{"formula": "Hf2Pt9Sb", "sg": "P4/mmm", "case": "vanadium substitutional on Hf, 1 out of 4", "xc": "r2SCAN+D3(BJ)-ATM", "mean density of states in a window of roughly ±0.4 eV centred on EF [states/eV per atom]": 0.437, "spin polarization near the Fermi level [%]": 17.98, "total spin magnetic moment of the cell [μ_B]": 2.119, "largest single-site spin moment (m_max) [μ_B]": 1.968}
{"formula": "Pt2Ag3 (10-11)", "sg": "R-3m", "case": "7.2 Å thick film", "xc": "MS-PBEl", "remark": "doubtful: it includes the strain energy of another functional's geometry", "surface energy [J/m2]": 1.4}
{"formula": "Hf3Zr4TiN8", "sg": "R-3m", "case": "Se substitutional on N (Se_N) (next to 3 Hf and 3 Zr), 1 out of 16", "xc": "OFR2", "mean density of states in a window of roughly ±0.4 eV centred on EF [states/eV per atom]": 0.353}
{"formula": "AgBi2Se3Cl (010)", "sg": "P2_1/m", "case": "4.1 Å thick film", "xc": "DFT-HSE06", "calculated VBM–CBM gap [eV]": 2.2}